Calculations on ordered NbTe₀.₅S₁.₅ (space group Pm) with r2SCAN+rVV10 yield a root-mean-square displacement of niobium atoms along a at 298 K of 0.073 Å, a r.m.s. amplitude of vibration of niobium parallel to the b axis at 298 K of 0.076 Å, an rms vibrational amplitude of niobium in the c direction at 298 K of 0.092 Å, a root-mean-square displacement of tellurium atoms along a at 298 K of 0.087 Å, a r.m.s. amplitude of vibration of tellurium parallel to the b axis at 298 K of 0.086 Å and an rms vibrational amplitude of tellurium in the c direction at 298 K of 0.091 Å.

With r²SCAN, we obtain for Ga3 In2 P3 S3 (space group Pmm2) a root-mean-square displacement of phosphorus atoms along a at 298 K of 0.086 Å, a r.m.s. amplitude of vibration of phosphorus parallel to the b axis at 298 K of 0.091 Å, an rms vibrational amplitude of phosphorus in the c direction at 298 K of 0.090 Å, a root-mean-square displacement of sulfur atoms along a at 298 K of 0.158 Å, a r.m.s. amplitude of vibration of sulfur parallel to the b axis at 298 K of 0.104 Å and an rms vibrational amplitude of sulfur in the c direction at 298 K of 0.108 Å.

Calculations on GdNHBr (space group P63mc) with r2SCAN+rVV10 yield an rms vibrational amplitude of bromine in the c direction at 298 K of 0.098 Å and an rms thermal displacement of Br atoms normal to the c axis at 298 K of 0.108 Å.

With r2SCAN+U, we obtain for As3 Fe1 O9 (space group Cc) a root-mean-square displacement of iron atoms along a at 298 K of 0.080 Å, a r.m.s. amplitude of vibration of iron parallel to the b axis at 298 K of 0.085 Å, an rms vibrational amplitude of iron in the c direction at 298 K of 0.081 Å, a root-mean-square displacement of arsenic atoms along a at 298 K of 0.078 Å, a r.m.s. amplitude of vibration of arsenic parallel to the b axis at 298 K of 0.079 Å and an rms vibrational amplitude of arsenic in the c direction at 298 K of 0.080 Å.

With r2SCAN+rVV10, we obtain for Al1 As1 In2 Se3 (space group Cm) a root-mean-square displacement of indium atoms along a at 298 K of 0.118 Å, a r.m.s. amplitude of vibration of indium parallel to the b axis at 298 K of 0.116 Å, an rms vibrational amplitude of indium in the c direction at 298 K of 0.121 Å, a root-mean-square displacement of aluminum atoms along a at 298 K of 0.112 Å, a r.m.s. amplitude of vibration of aluminum parallel to the b axis at 298 K of 0.110 Å and an rms vibrational amplitude of aluminum in the c direction at 298 K of 0.104 Å.

Calculations on Ga1 Hg1 Sb1 Te1 (space group R3m) with r2SCAN+rVV10 yield an rms vibrational amplitude of tellurium in the c direction at 298 K of 0.119 Å and an rms thermal displacement of Te atoms normal to the c axis at 298 K of 0.157 Å.

With r2SCAN+U, we obtain for lithium vanadium diphosphate (space group P2₁) a root-mean-square displacement of phosphorus atoms along a at 298 K of 0.067 Å, a r.m.s. amplitude of vibration of phosphorus parallel to the b axis at 298 K of 0.070 Å, an rms vibrational amplitude of phosphorus in the c direction at 298 K of 0.068 Å, a root-mean-square displacement of oxygen atoms along a at 298 K of 0.093 Å, a r.m.s. amplitude of vibration of oxygen parallel to the b axis at 298 K of 0.088 Å and an rms vibrational amplitude of oxygen in the c direction at 298 K of 0.095 Å.

With r²SCAN, we obtain for barium silver tin sulfide (BaAg₂SnS₄) (space group I222) a root-mean-square displacement of silver atoms along a at 298 K of 0.140 Å, a r.m.s. amplitude of vibration of silver parallel to the b axis at 298 K of 0.179 Å, an rms vibrational amplitude of silver in the c direction at 298 K of 0.178 Å, a root-mean-square displacement of barium atoms along a at 298 K of 0.132 Å, a r.m.s. amplitude of vibration of barium parallel to the b axis at 298 K of 0.124 Å and an rms vibrational amplitude of barium in the c direction at 298 K of 0.110 Å.